- Ru(0001), with a quarter layer of O in hcp hollows (2×2), F atom (in C4F5; bonded to C; F-C 1.39 Å; one of 3 alike) of reacted hexafluorobutadiene (split into F (on Ru) and C4F5 (on O and Ru)), coverage 0.99 per nm²: r2SCAN ΔSCF on r2SCAN+rVV10 geometries (remark: its lab check passed, but had no case like this; other products may be lower) Fermi-referenced F 1s XPS binding energy calibrated to a single measured peak 685.26 eV
- dehydrated amorphous SiO2 surface exposing strained silicon atoms and bearing 1.4 free OH groups per square nanometer, F atom (in F2Hf; bonded to Hf; one of 2 alike) of reacted HfF4 (split into F2Hf (on O) and 2 × F (on Si)), surface coverage 0.69 nm⁻²: HSE06 ΔSCF on r2SCAN+rVV10 geometries (remark: its lab check passed, but had no case like this; one small patch, and a learned potential made the glass; the surface is metastable, as it has a lower form; other products may be lower) F 1s core ionization energy (relative to the vacuum level of the surface with no adsorbate, calibrated using one experimental peak) 690.90 eV
- amorphous HfO2 with 6.7 OH per nm², F atom (bonded to 2 Hf of the surface) of reacted F2 (split into 2 × F (on Hf)), coverage 0.84 per nm²: r2SCAN ΔSCF on r2SCAN+rVV10 geometries (remark: its lab check passed, but had no case like this; one small patch, and a learned potential made the glass; other products may be lower) F 1s core ionization energy (relative to the vacuum level of the surface with no adsorbate, calibrated using one experimental peak) 689.40 eV
- amorphous Al2O3 with a surface fluorine density of 7.2 nm⁻², F atom (bonded to Xe, and to Al of the surface) of intact adsorbed XeF2, surface coverage 0.90 nm⁻²: r2SCAN ΔSCF on r2SCAN+rVV10 geometries (remark: its lab check passed, but had no case like this; one small patch, and a learned potential made the glass; the surface is metastable, as it has a lower form; at best metastable, as a reacted form is lower; less sure, as electrons probably drifted into a level that the hole pulls down) F 1s core ionization energy (relative to the vacuum level of the surface with no adsorbate, calibrated using one experimental peak) 692.72 eV